Computed values

formula & symmetry & system & theory & remark & result & experiment \\
\hline
LaNi2P2 & I4/mmm & neutral La vacancy, 25-atom cell, from the pure elements & GGA-PBE & - & defect formation enthalpy ΔHf 4.14 eV & - \\
GeSi2O6 & C2, monoclinic & - & GGA-PBE & doubtful & Ge–neighbour distance averaged over the 4 closest atoms 1.768 angstrom & - \\
B2 AlRu & Pm-3m, cubic & (110) facet, slab thickness = 6.4 Å & GGA-PBEsol & doubtful: it includes the strain energy of another functional's geometry & E_surf 2.51 J/m² & - \\
FeB-type TiB & - & - & rev-vdW-DF2 & - & calculated band gap 0.00 eV & band gap = 0 eV (a metal, no gap) \\
AlGa3N4 & P3m1, trigonal & - & GGA-PBEsol & - & calculated maximum gap around the Fermi energy 2.162 eV; calculated occupied-unoccupied gap 2.162 eV & Al0.25Ga0.75N (alloy, amorphous): optical gap = 4.1 eV (film, from transmission cutoff near 300 nm, UV-visible transmission) \\
Nb2Ta2Sr2Ba3O15 & P3m1, trigonal & neutral V_O (site 1 of 5), supercell size: 24 atoms & GGA-PBEsol & - & calculated occupied-unoccupied gap 0.000 eV & - \\
α-quartz SiO2 & P3_221, trigonal & (0001) facet, slab thickness = 9.1 Å & GGA-PBEsol & - & electron affinity χ 4.67 eV & SiO2 (amorphous): electron affinity = 0.9 eV (298 K) \\
B2NP & P3m1, trigonal & - & GGA-PBE & - & unit cell dimension a 2.898 angstrom; c-axis length 4.873 angstrom; ρ 3.120 g/cm^3; average distance from each atom to its closest neighbor 1.700 angstrom; P–neighbour distance averaged over the 4 closest atoms 1.885 angstrom & - \\
Ir3Ni2 & C2/m & - & SevenNet-l3i5 (machine-learned potential) & - & Hill shear modulus 95.49 GPa; Hill Young's modulus EH 254.7 GPa & - \\
InHF2 & P4/mmm, tetragonal & O_F, 25% O substitution & GGA-PBE & doubtful & maximum spin magnetic moment on a single atom 0.704 Bohr magnetons & - \\
Cr4O4Br3Cl & - & isolated sheet & PBE+U & - & maximum spin magnetic moment on a single atom 2.966 Bohr magnetons & - \\
Ta2O5 & Pmmn, orthorhombic & Hf_Ta, 12.5% Hf substitution & r²SCAN & doubtful: the moment doesn't fit the electron count, so bands are partly filled on this k-mesh & total spin magnetic moment of the cell 0.866 Bohr magnetons; maximum spin magnetic moment on a single atom 0.147 Bohr magnetons & - \\
SnCs2I6 & Fm-3m, cubic & (111) facet, slab thickness = 13.3 Å & GGA-PBEsol & - & average distance from each atom to its closest neighbor 3.111 angstrom; distance between the top and bottom atomic planes of the slab 9.978 angstrom; shortest interatomic contact 2.857 angstrom & - \\
AgCuBr2 & P3m1 & (11-20) surface, 4.2 Å film & GGA-PBE & - & calculated band gap 1.44 eV & - \\
CuAl2-type CrSb2 & - & (101) facet, slab thickness = 4.3 Å & GGA-PBE & - & average DOS within approximately ±0.2 eV of the Fermi level 0.633 states/eV per atom; spin polarization near the Fermi level 34.92 %; maximum spin magnetic moment on a single atom 3.366 Bohr magnetons & - \\
Zn2Mg3O5 & Immm, orthorhombic & (001) facet, slab thickness = 7.5 Å & PBE+D3(BJ) & - & VBM depth below vacuum 4.06 eV & - \\